Computed values

* PdNiGe2 [P21/m], -3.6% axial strain along [001] at fixed cross-section: GGA-PBEsol calculated bandgap 0.00 eV
* Co4PtGe4 [I4/mmm]: PBEsol+DMFT calculated bandgap 0.00 eV
* Hg2Zn5S7 [I-4m2], (001) in-plane biaxial strain of -3%: DD-PBE0 calculated bandgap 1.70 eV
* Sn2As2Te5 [P-3m1], (0001) in-plane biaxial strain of -1.5%: HSE (remark: doubtful) calculated bandgap 0.33 eV
* V3PtB4 [Pmmm], (001) in-plane biaxial strain of +3%: SOGGA calculated bandgap 0.00 eV
* PdSi2 [C2/m]: HSE03 calculated bandgap 0.00 eV
* Sc5Ir4Pd [P4/mmm]: HSE calculated bandgap 0.00 eV
* copper zinc germanium selenide (Cu2ZnGeSe4) [Pmn21], under biaxial strain of +1.6% in the (100) plane, other dimensions fixed: r2SCANh calculated bandgap 0.72 eV; vs measured: unstrained Cu2ZnGeSe4 (phase not stated): band gap = 1.6 eV (direct)
* SnC2N2Se2 [P-1], pressure: 1 GPa: HSE calculated bandgap 2.83 eV
* CrFe4Rh [F-43m], (001) in-plane biaxial strain of +2.25%: r²SCAN calculated bandgap 0.00 eV
* V4W [R-3m]: TM calculated bandgap 0.00 eV
* KAlTe2 [P42/m], -1.5% biaxial strain in the (001) plane: SOGGA calculated bandgap 1.73 eV
* InAl3As4 [Amm2]: vdW-DF3-opt2 calculated bandgap 1.09 eV
* V2GaS4 [Fd-3m]: GGA-PBEsol (remark: not the ground state) calculated bandgap 0.00 eV
* ScB3N4 [P-43m], P-43m-ordered: SCAN calculated bandgap 3.28 eV
* VMoNi8 [P4/m], -1.6% [100] uniaxial strain: HSE calculated bandgap 0.00 eV
* tantalum digermanide (TaGe2) [Pnma], +0.5% [100] uniaxial strain: HISS calculated bandgap 0.00 eV; vs measured: unstrained TaGe2 (phase not stated): band gap = 0 eV (metallic, no gap)
* germanium diselenide (GeSe2) [I-42d], under biaxial strain of +2.4% in the (001) plane, other dimensions fixed: rVV10 (remark: doubtful: it relaxed to a cell whose proportions differ from the given one's by over 8%) calculated bandgap 1.17 eV; vs measured: unstrained GeSe2 (amorphous): optical gap = 2.2 eV (optical absorption)
* VCo6Ge6 [P6/mmm]: r2SCAN+rVV10 calculated bandgap 0.00 eV
* Co2AlSi [Fm-3m], AFM, alternating (111) planes: OFR2 calculated bandgap 0.00 eV
* Sr2IrNi [R3m]: HSE calculated bandgap 0.00 eV
* CdSiAsN [I212121]: BEEF-vdW calculated bandgap 0.00 eV
* C16H16N2Se4 [P-1]: vdW-DF3-opt1 calculated bandgap 1.19 eV
* Cs4Pb4I3Cl9 [Pm], (100) in-plane biaxial strain of +1%: HSE calculated bandgap 3.46 eV
* TeAsCl [P3m1]: HSE06+D3 calculated bandgap 1.78 eV
* PdAgSb4 [P4/mmm]: HSEsol calculated bandgap 0.00 eV
* Sc2HfZr3Zn6 [I4mm], (001) in-plane biaxial strain of +2%: HISS calculated bandgap 0.00 eV
* V2Ni [I4/mmm]: HSE12s calculated bandgap 0.00 eV
* SrAs4O6Br2 [I4/mmm]: HSE06+D3(BJ) (remark: doubtful) calculated bandgap 0.54 eV
* GeGaF5 [C2/c], on the lattice of SnGaF5: PBEsol+D3(BJ) calculated bandgap 3.81 eV
* C4H9NO2Se [P-1], +1% [010] uniaxial strain: HSE06+D3(BJ) calculated bandgap 5.11 eV
* CrMoP8 [C2]: HSE (remark: doubtful) calculated bandgap 0.25 eV